{"formula": "gaseous MoCl4(NMe2)", "case": "name: tetrachloro(dimethylamido)molybdenum", "xc": "PBE0-D3(BJ)//ωB97X-D3(BJ)", "remark": "not checked against measurements; the ion is at best metastable", "adiabatic ionisation potential (AIP) [eV]": 8.26}
{"formula": "gaseous Cr(CO)5(NH3)", "case": "name: amminepentacarbonylchromium", "xc": "ωB97M-V//ωB97X-D3(BJ)", "remark": "not checked against measurements; far from the other functionals; the double hybrid and the other functionals disagree", "adiabatic ionisation potential (AIP) [eV]": 6.80}